Computed values

crystal; symmetry; functional; hole mass (harmonic mean over directions) [m_e]; shear modulus (Hill average) [GPa]; Young's modulus (Hill average) [GPa]; elastic constant C11 [GPa]; elastic constant C12 [GPa]
Ga2Al2B3As7; I-4m2; GGA-PBEsol; 0.188; 58.39; 144.4; 176.9; 29.07